Computed values

[r²SCAN+D3(BJ)] SiBiTe3 (space group R-3), two-dimensional crystal, 3 ML: electron affinity (EA) = 3.89 eV
[DFT (PBEsol)] Cs5HF4 (space group I4/m), neutral H interstitial, 30-atom cell, from the pure elements: ΔE_f = 1.23 eV
[DFT (PBEsol)] Sr-Mg-In compound SrMg5In6, slab cut parallel to the (010) plane, film thickness ca. 7 Å, Miller indices {110} referred to the underlying tetragonal lattice: work function Φ = 3.86 eV
[PBEsol+D3(BJ)] Zn3SeTe2 (space group Pmm2), bismuth substituting for tellurium (Bi_Te) (site 2 of 3), site fraction 1/8 (remark: doubtful): total spin magnetic moment of the cell = 0.204 μ_B, maximum spin magnetic moment on a single atom = 0.076 μ_B
[vdW-DF3-opt1] V2WSi5Ge (space group C2): electronic DOS in a window of about ±0.4 eV centered on the Fermi energy = 0.414 states/eV per atom
[SevenNet-l3i5 (machine-learned potential)] InAlAsSb (space group P3m1): bulk modulus = 49 GPa
[r2SCAN meta-GGA] Cr-Ir compound Cr3Ir (space group Pm-3n), magnesium substituting for iridium (Mg_Ir), 25% Mg doping: electronic DOS in a window of about ±0.4 eV centered on the Fermi energy = 1.109 states/eV per atom
[PBEsol+D3] cadmium mercury oxide (Cd2HgO3) (space group Cc) (remark: doubtful: it includes the strain energy of another functional's geometry): energy of mixing ΔE_mix (reference states: HgO and CdO, both in space group C2/c) = -6.413 meV atom⁻¹
[DFT (PBEsol)] Rb2LiCrBr6 (space group P-3m1), K substituting for Rb, 1 in 6: total spin magnetic moment of the cell = 9 μ_B, maximum spin magnetic moment on a single atom = 2.856 μ_B
[rVV10] Nb2SSe3 (space group P-6m2), neutral S vacancy, 36-atom cell: electronic DOS in a window of about ±0.4 eV centered on the Fermi energy = 0.687 states/eV per atom
[DFT-LDA] Mg2SeTe (space group Cm), Sb substituting for Se (site 2 of 2), 1 in 12 (remark: doubtful: it includes the strain energy of another functional's geometry): energy of substitution = 3.26 eV
[r2SCAN meta-GGA] LaIrSbO (space group P4/nmm), (100)-oriented surface, 12.6-Å-thick slab: work function Φ = 3.49 eV
[MACE-MPA-0 (machine-learned potential)] barium strontium gold oxide (Ba2Sr2Au2O) (space group I4/mmm) (remark: doubtful: the cell and its end members may not have kept one structure): energy of mixing ΔE_mix (reference states: Ba4Au2O and Sr4Au2O, both in space group I4/mmm) = 72.89 meV atom⁻¹
[HSE06 hybrid DFT] strontium copper oxide (SrCu3O4) (space group P4/mmm), neutral argon interstitial (Ar_i), 32 atoms/cell: total spin magnetic moment of the cell = 12 μ_B, maximum spin magnetic moment on a single atom = 0.749 μ_B
[PBEsol+DMFT] yttrium rhodium telluride (YRhTe) (space group F-43m): maximum long-time d-shell magnetic moment in the paramagnetic phase = 0.026 μ_B, largest instantaneous d-electron local moment = 1.096 μ_B
[r2SCAN meta-GGA] copper niobium oxide (CuNbO3) (space group P-1): formation energy = -2.10 eV per atom
[HSE06 hybrid DFT] Cs2TlMnCl6 (space group Fm-3m), neutral Cl vacancy, 40-atom cell, from the pure elements (remark: doubtful: it includes the strain energy of another functional's geometry): ΔE_f = 0.27 eV
[r²SCAN+SOC] Ta-Au compound TaAu4 (space group C2/m), neutral hydrogen interstitial (H_i), 30 atoms/cell: electronic DOS in a window of about ±0.4 eV centered on the Fermi energy = 0.545 states/eV per atom
[HSE06 hybrid DFT] Li-Sr-Bi compound LiSrBi (space group Pnma), (100)-oriented surface, 4.0-Å-thick slab (remark: doubtful: the cells may differ in a second way, such as a distortion that only some of them made, so their differences needn't come from the stated change): surface energy γ = 0.54 J/m²
[r²SCAN+D3(BJ)] indium gallium selenide (InGaSe3) (space group Cmc21), two-dimensional crystal, 2 ML: effective mass of electrons = 0.19 mₑ
[DFT (PBEsol)] scandium gallium aluminum oxide (ScGaAl2O6) (space group P-3m1), (10-10)-oriented surface, 10.9-Å-thick slab: electron affinity (EA) = 3.70 eV
[r2SCAN meta-GGA] Hf-Ru-Sn compound Hf5Ru6Sn (space group Immm), (001)-oriented surface, 20.4-Å-thick slab: electronic DOS in a window of about ±0.2 eV centered on the Fermi energy = 0.343 states/eV per atom
[HSE06 hybrid DFT] monostrontium ruthenate (SrRuO3) (space group Imma): maximum spin magnetic moment on a single atom = 1.442 μ_B; vs observed: SrRuO3 (perovskite, Pnma): ordered moment 1.4 μB (for Ru, neutron diffraction)
[r²SCAN+rVV10] Hf2CrN3 (space group I4/mmm), (001) surface, 13.1 Å film: magnetic moment = 0.49 μB per atom